First-principles data

Formula & Symmetry & System & Functional & Remark & Result \\
\hline
reaction CH2FCN(g) → CH2FC(g) + N(g) & - & parent molecule: fluoroacetonitrile & ωB97M-V//ωB97X-D3(BJ) & not checked against measurements & bond dissociation energy at 0 K 8.92 eV \\
wurtzite GaN & P63mc & O_i & hybrid DFT (HSE06) & - & distance from the O atom to its nearest neighbour, N (charge +1) 1.34 Å; distance from the O atom to its nearest neighbour, N (charge 0) 1.44 Å; distance from the O atom to its nearest neighbour, Ga (charge -2) 1.87 Å \\